We ran HSE06 on r2SCAN geometries on an O atom (bonded to 3 In and 1 Zn at 1.98 to 2.35 Å) in a-InGaZnO4 (cooling rate 270 K/ps) (defect-free, quenched sample 2) (remark: such values missed their lab check; a learned potential made the glass) and found that its ¹⁷O C_Q is 2.93 MHz.